Simulation summary

Calculations on trimethyl(pyrrolidino)silane adsorbed on bare β-Mo2N(001) (coverage 0.69 per nm², intact) with rev-vdW-DF2 (remark: the surface is metastable, as it has a lower form) yield a shortest bond from adsorbate N to surface Mo of 2.45 Å.
Calculations on NH2 adsorbed on Mo(110) precovered with 12.5 NH per nm² (1.12 nm² cell) with rev-vdW-DF2 yield a shortest N–Mo bond length between adsorbate and surface of 2.16 Å and a longest intra-adsorbate N-H bond length of 1.03 Å.